* Ba4N2HBr (R-3m, no. 166), (11-20) slab, 8.0 Å film: TM ionisation energy 2.27 eV
* InAl2NAs2 (P3m1, no. 156), (11-20) slab, 7.7 Å film: r2SCAN meta-GGA ionisation energy 5.53 eV
* pyrite-type PbO2, (110) slab, 7.6 Å film: DFT-LDA ionisation energy 7.29 eV
* TeSe2, 2D sheet: SCAN+rVV10 ionisation energy 5.85 eV
* KAlS2 (C2/c, no. 15), (001) slab, 5.1 Å film: DFT-LDA (remark: doubtful: the cells may differ in a second way, such as a distortion that only some of them made, so their differences needn't come from the stated change) ionisation energy 4.99 eV
* HgGeS, (11-20)-oriented slab, about 9 Å thick, with Sn for the outermost Ge: SOGGA ionisation energy 4.50 eV
* ordered InAs0.4Sb0.6 (Imm2, no. 44), (100) slab, 9.0 Å film: HISS ionisation energy 5.28 eV
* ordered Cd0.8Hg0.2S0.8Se0.2 (Imm2, no. 44), (010) slab, 4.2 Å film: DFT (PBEsol) ionisation energy 5.60 eV
* YFBr2 (P63/mmc), sheet, 3 layers: DFT-LDA ionisation energy 7.64 eV
* BeAg2SnS4 (I-4, no. 82), (100) slab, 14.1 Å film: DFT-LDA ionisation energy 5.52 eV
* pseudobrookite-type Sc2TiO5, (001) slab, 20.0 Å film: BLYP ionisation energy 7.09 eV
* AgAsO3 (C2/m, no. 12), (110) slab, 16.3 Å film: r2SCAN meta-GGA ionisation energy 6.29 eV
* scheelite-type CaWO4, (101) slab, 14.2 Å film: HLE17 ionisation energy 7.76 eV
* LaMnSbO6 (P312, no. 149), (11-20) slab, 5.1 Å film: DFT (PBEsol) ionisation energy 5.92 eV
* SrCaNI (R-3m, no. 166), (11-20) slab, 7.7 Å film: HSE06 hybrid DFT ionisation energy 3.99 eV
* ordered Cd0.6Zn0.4Se0.4Te0.6 (Imm2, no. 44), (100) slab, 8.7 Å film: PBEsol+D3(BJ) ionisation energy 5.27 eV